{"compound": "CoPt₅As", "space_group": "P4/mmm", "method": "DFT (r2SCAN)", "elastic modulus c11 [GPa]": 300, "elastic modulus c12 [GPa]": 191, "elastic modulus c13 [GPa]": 173, "elastic modulus c33 [GPa]": 279, "elastic modulus c44 [GPa]": 78.4, "elastic modulus c66 [GPa]": 122}